DFT results

Q: What does RPBE on r²SCAN geometries give for Nb in solid solution in orthorhombic MoN in Pnma (chemical-potential range limited by precipitation of the pure elements or by vacancies forming spontaneously, without other compounds as competing phases) (remark: the same calculation in r2SCAN missed its lab check; the perfect host can distort, which makes this less sure; this route is in doubt)?
A: The equilibrium activation energy Q for diffusion via Mo vacancies in the Mo-rich limit, measured from its lowest-energy site is 3.23 eV and the equilibrium activation energy for diffusion by the Mo vacancy mechanism, relative to its most stable site (N-rich limit) is 2.79 eV.

Q: What does r2SCAN give for tetragonal SiO2 in P41212 (α-cristobalite structure, tension along [110] under uniaxial stress) (remark: past the first instability in r2SCAN)?
A: The minimum eigenvalue of the acoustic tensor at 12.5% tensile strain is 23.6 GPa, the minimum eigenvalue of the acoustic tensor at 13.1% tensile strain is 18.0 GPa, the minimum eigenvalue of the acoustic tensor at 13.8% tensile strain is -21.6 GPa and the minimum eigenvalue of the acoustic tensor at 14.4% tensile strain is 22.4 GPa.

Q: What does TASK on r²SCAN geometries give for InGaZnO4 (R3m) with Br on 1.56% of the O sites (7.7×10²⁰ cm⁻³) (crystal with Ga and Zn in separate layers, periodic array of neutral dopants, site beside 1 Ga and 3 Zn, at the undoped r2SCAN lattice, no spin-orbit coupling) (remark: the same calculation in HSE06 missed its lab check)?
A: The m*_opt ∥ c (undoped host, rigid bands, same n) is 0.414 m_e and the m_opt,⊥c (undoped host, RBA, matched electron concentration) is 0.396 m_e.

Task: estimate the r²SCAN-D4//ωB97X-D3(BJ) result for the gas-phase ligand exchange Nb(N(CH3)2)5 + Al(CH3)3 → Nb(N(CH3)2)4(CH3) + Al(N(CH3)2)(CH3)2 (remark: not checked against measurements).
Answer: ΔrH(298 K) -8.6 kJ mol⁻¹

Task: estimate the PW6B95-D3(BJ)//ωB97X-D3(BJ) result for the reaction WH2(C5H5)2 + BCl3 → WHCl(C5H5)2 + BHCl2 in the gas phase (remark: not checked against measurements).
Answer: singlet TS enthalpy relative to isolated reactants (T = 298 K) 39.8 kJ mol⁻¹

Task: estimate the PBEsol on r²SCAN geometries result for beryllium on a lattice site in tetragonal Ta in P42/mnm (energetically preferred site among the inequivalent ones) (remark: not checked against measurements).
Answer: solution energy of Be relative to bulk Be 0.37 eV

Task: estimate the PBEsol result for the band of the umbrella of CH3 bonded to N (mixed with the antisymmetric deformation of CH3 bonded to N; 6 modes per cell) at the reacting site after the step HfCp(NMe2)3 → Hf(C5H5)(NMe2)2* + NMe2* on bare buckled-dimer Si(100)-p(2×2) surface (cell area 1.2 nm²) (remark: not checked against measurements; the product may have lower forms).
Answer: infrared band strength per cell for out-of-plane polarisation 6.3 km/mol

Q: What does harmonic transition-state theory on rev-vdW-DF2 give for the Rh(hfac)(CO)2* → Rh(hfac)(CO)* + CO* step on a rhodium(211) surface precovered with 11.2 boron atoms per nm² (1.78 nm² cell, hfac: hexafluoroacetylacetonate) (remark: this method missed its lab check on clean surfaces' barriers; may be too fast, as any rise to the separated fragments isn't counted)?
A: The lg(k_fwd/s⁻¹) at 200 °C is 11.6, the lg(k_fwd/s⁻¹) at 300 °C is 11.9, the lg(k_fwd/s⁻¹) at 400 °C is 12.1 and the log10 of the fraction of gas-phase collisions with the surface that lead to reaction at 300 °C is 0.0.

Q: What does HSE06 on r²SCAN geometries give for a Ga atom (bonded to 5 O at 1.86 to 2.07 Å) in a-InGaO (In:Ga = 1:2) (quenched structure 4, no defects) (remark: such values missed their lab check; a learned potential made the glass; the sign means little, as η is near 1)?
A: The C_Q(⁷¹Ga) is -27.5 MHz.

Task: estimate the HSE06-D3(BJ) result for the band of the bend of NH bonded to three Al (the highest in wavenumber of 4 such; one mode per cell) at the reacting site after the step N-H* + HfCl4 → N-HfCl3* + HCl on AlN(10-10) passivated with one NH2 group on every outermost Al and one H atom on every outermost N (cell area 0.9 nm²) (remark: not checked against measurements; this method's intensities are noisy here, and weak ones by twofold or more; the product may have lower forms).
Answer: infrared band strength per cell for out-of-plane polarisation 0.2 km/mol

Task: estimate the rev-vdW-DF2 result for the reaction Ru(CH2CHCHCH2)(PhEt)* → Ru(CH2CHCHCH)(PhEt)* + H* on Ru(10-15) precovered with 5.9 NH per nm² (1.69 nm² cell, PhEt: ethylbenzene) (remark: the layer rearranges into a higher form than its reference, and a lower one may exist; the search may have missed a lower arrangement of the layer).
Answer: r(C···H) of the scissile bond in the transition structure 1.22 Å, rigid-slab imaginary frequency at the first-order saddle point, given as a positive number 444 cm^-1, net Bader charge on the adsorbate in the activated complex -0.65 e and zero-point energy correction to the forward activation energy -0.13 eV

Task: estimate the r²SCAN-D4/SMD//B3LYP-D4 with 12 explicit outer waters result for the reaction [Ru(OH)4(H2O)2] + C2H8O7P2 ⇌ [Ru(C2H5O7P2)(OH)(H2O)2] + 3 H2O in aqueous solution (ligand, in any protonation state: 1-hydroxyethane-1,1-diphosphonate) (remark: not checked against measurements, and ωB97M-V/SMD's mean absolute error on binding constants is 2.5 log units).
Answer: log10 equilibrium constant (25 °C) 8.0